| formula | space group | system | functional | result |
|---|---|---|---|---|
| NaCoZr2F11 | C2/m | - | PBE0 | calculated widest gap near the Fermi level 5.804 eV; calculated gap between filled and empty levels 5.804 eV; largest spin moment on one atom 2.800 μB |
| Ta₂YLaO₈ | No. 3 | - | HSE06@PBE | calculated widest gap near the Fermi level 5.863 eV; calculated gap between filled and empty levels 5.863 eV |
| Al₂LiNaO₄ | No. 7 | - | GGA-PBE | calculated widest gap near the Fermi level 4.015 eV; calculated gap between filled and empty levels 4.015 eV |
| MgNaBO₃ | No. 15 | neutral B-site vacancy, supercell size: 36 atoms | HSE | calculated widest gap near the Fermi level 3.059 eV; calculated gap between filled and empty levels 1.964 eV; net spin moment of the cell 3 μB; largest spin moment on one atom 0.913 μB |